Calculated properties

According to r2SCAN, ReMo [P4_2/mmc, No. 131] has an ω_ln of 14.8 meV, a clean-limit London penetration depth (r2SCAN) of 56 nm, a ξ_0 (clean limit, r2SCAN) of 13 nm, a relative spread of the superconducting gap Δ_k across the Fermi surface in r2SCAN of 26 % and a λ⟨ω²⟩ (r2SCAN) of 408 meV².
According to r²SCAN+U, Y3Ga3Cr2O12 [Ia-3d] has a calculated density of 5.53 g/cc and a decomposition energy (negative if stable) of -16 meV atom⁻¹.
According to r2SCAN, BeZnO2 [P-4m2, No. 115] has a magnetization M of 0.0 μ_B/atom.
According to r²SCAN+rVV10, for the best-conducting or the mean polarisation, Mo11Zn5Na6N22 [P3m1, No. 156] has a lowest plasmon energy for the most conductive or the average polarisation of 0.96 eV.
At the r2SCAN level, Al3GaO6 [R3, No. 146] shows a calculated density of 4.67 g/cc, a decomposition energy (negative if stable) of 10 meV atom⁻¹ and an E_coh per atom of 6.06 eV/atom.
At the r²SCAN+rVV10 level, Sn4AsP3 [R-3, No. 148] shows an average volume per atom of 28 Å^3/atom.
According to r²SCAN+rVV10, the (010) surface of MgBa2AsP [Cmc2_1, No. 36] has a specific surface energy of 0.8 J/m2.
According to r²SCAN+rVV10, Rb3As9P2 [Pbcn] has a calculated density of 3.73 g/cc, a decomposition energy (negative if stable) of 2 meV atom⁻¹ and an E_coh per atom of 2.99 eV/atom.
At the r²SCAN+rVV10 level, CdNa4P2 [Cc, No. 9] shows a magnetization M of 0.0 μ_B/atom.
According to HSE06, TaAg3S4 [I-42m, No. 121] has a frequency of the highest optical mode at Γ calculated with the HSE06 hybrid functional, neglecting LO–TO splitting of 432 cm^-1, a HSE06 integrated intensity of the strongest infrared band of 1388 km/mol per formula unit, a volume-normalized sum of all IR mode intensities calculated with HSE06 of 12.23 km/mol per Å³, a strongest IR line intensity normalized to the sum of all IR intensities, calculated with HSE06 of 59 % and a HSE06 frequency of the most intense IR mode of 384 cm^-1.
According to r2SCAN, Co2NiBe6 [P-62m] has a calculated density of 4.80 g/cc, a decomposition energy (negative if stable) of 196 meV atom⁻¹, an E_coh per atom of 4.19 eV/atom and a density of states at the Fermi level of 0.30 per eV per atom.
At the r²SCAN+rVV10, with independent particles level, In2PdIr [P4/mmm, No. 123] shows a thin-film extinction coefficient (k) at λ = 193 nm of 2.11, an index of refraction of the film at 193 nm of 2.15 and a layer thickness d (OD = 3, λ = 193 nm) of 50 nm.
At the r²SCAN+rVV10 level, K2NaAl3Sn15 [P1] shows a magnetization M of 0.0 μ_B/atom.
According to r²SCAN+rVV10, In3Te4 [R-3m, No. 166] has a magnetization M of 0.0 μ_B/atom.
At the r2SCAN level, SmAl2C2 [P-3m1] shows a calculated density of 5.71 g/cc, a decomposition energy (negative if stable) of -9 meV atom⁻¹ and a density of states at the Fermi level of 0.21 per eV per atom.
According to r²SCAN+rVV10, from the Fermi surface, Lu3Se4 [C2/m, No. 12] has an average unscreened plasma frequency of 3.55 eV.
According to r2SCAN, the (10-10) surface of YIrH6 [R-3m] has a specific surface energy of 0.4 J/m2.
According to r2SCAN, RhAlSr2O6 [Cm, No. 8] (remark: the magnetic order is undecided) has a highest magnetic moment on any atom of 0.91 μB, a magnetization of 0.00 T, a Fermi-level spin polarization magnitude of 0.00 % and an energy by which FM order is favored over the best competing order of -1 meV per magnetic atom.
According to r²SCAN+D4, Ge6S7 [Cmcm, No. 63] has a calculated Kane parameter E_p for the transition across the lowest direct bandgap of 1.76 eV.
At the r²SCAN+U level, V3Ni2CuCa2O12 [C2/c, No. 15] shows a calculated density of 4.27 g/cc and a decomposition energy (negative if stable) of 17 meV atom⁻¹.
At the r²SCAN+D4 level, the (11-22) surface of 1T-GeTe2 [P-3m1] (remark: perhaps lowered by a distortion) shows a specific surface energy of 0.1 J/m2.
At the r2SCAN level, ZnAl2GeN4 [P-42m] shows a calculated density of 4.76 g/cc, a decomposition energy (negative if stable) of 37 meV atom⁻¹ and an E_coh per atom of 4.91 eV/atom.
At the HSE06 level, Al2SiO5 [Pnnm] (temperature: 600) shows a BTE-calculated κ_latt in the direction of easiest heat flow at 600 K (DFT-HSE06) of 6.64 W/(m·K), an isotropic average of κ_l at 600 K in the absence of isotopic disorder (HSE06 Boltzmann transport calculation) of 5.29 W/(m·K), a relative contribution of four-phonon processes to the scattering of heat-carrying modes at 600 K, from the Boltzmann transport equation with HSE06 of 11.9 %, a Λ at κ_cum/κ_L = 0.5 (HSE06 phonon BTE, 600 K) of 17.6 nm, a κ_L along a at 600 K (HSE06, BTE) of 3.68 W/(m·K) and a κ_lat along the b axis at 600 K from the phonon Boltzmann equation in HSE06 of 5.50 W/(m·K).
According to r2SCAN, Ag3Ge5P6 [I-43m] has a magnetization M of 0.0 μ_B/atom.